Computed values

Task: estimate the SevenNet-l3i5 (machine-learned potential) result for SnPbSeS (Pmm2) (+3% biaxial strain parallel to (100)).
Answer: softest optical mode frequency at q = 0 (negative if unstable) -115.2 cm-1

Q: What does DFT-PBEsol give for LiK2OCl (P4/mmm)?
A: The softest optical mode frequency at q = 0 (negative if unstable) is 72.81 cm-1, the one-third of the trace of the high-frequency dielectric tensor is 2.820, the average lattice thermal conductivity at 300 K is 3.839 W m-1 K-1, the in-plane (⊥ c) lattice thermal conductivity at 300 K is 1.796 W m-1 K-1, the lattice thermal conductivity κL along c at 300 K is 7.924 W m-1 K-1 and the average κL at 300 K (isotopically pure) is 3.922 W m-1 K-1.